## monoclinic In4Se3S [#6]
PET-MAD-S 1.6+D3(BJ) (machine-learned potential) results
minimum optical phonon frequency ω_min at the Γ point (imaginary modes negative): 37.52 cm-1

## tetragonal TaPtNiCu [#119], (100) surface, 5.7 Å thin film
PBEsol results
surface formation energy: 2.7 J m-2

## Cs3TlGa2O6 [C2/m]
HSE06 results
bulk modulus B: 101 GPa

## triclinic Cd2Hg2Te3S [#1]
HSE06 results
volume per atom: 33 A^3/atom